Computed values

crystal, system, theory, remark, result
"hydroxylated (101) surface of α-cristobalite SiO2, 4.9 OH nm⁻², all single silanols", "reaction O-Ni(dmap)* + H2O → O-Ni(OH)* + Hdmap (co-reactant's ligand exchange; following O-H* + Ni(dmap)2 → O-Ni(dmap)* + Hdmap; the grafted Ni is bonded to one O of the surface; dmap = 1-dimethylamino-2-propoxo), 1.63 nm² cell", rev-vdW-DF2//r²SCAN+rVV10, not checked against measurements; its electronic state is in doubt; the reference surface isn't in its lowest form; the reference surface relaxed to a lower form, "precursor-state adsorption energy before reaction (negative = bound) -0.58 eV; energy of reaction between isolated reactants and isolated products 1.19 eV; reaction energy from separated reactants to adsorbed products, before desorption -0.07 eV"
unpassivated Ge(100) p(2×2) surface with buckled dimers, "reaction NH3 → NH2* + H* (dissociative adsorption), 1.28 nm² cell", r²SCAN+rVV10, not checked against measurements, "precursor-state adsorption energy before reaction (negative = bound) -1.22 eV; reaction energy from separated reactants to product -0.84 eV; best-site reaction energy, separated reactants to product (best of the sites found) -1.07 eV"
bare β-Si3N4(0001), "reaction Ti(NMe2)4 → Ti(NMe2)3* + NMe2* (dissociative adsorption), 1.50 nm² cell", HSE06-D3(BJ)//r²SCAN+rVV10, not checked against measurements, energy of adsorption of the unreacted species (exothermic taken as negative) -6.21 eV; E_product − E_separated reactants at the lowest-energy site found -6.10 eV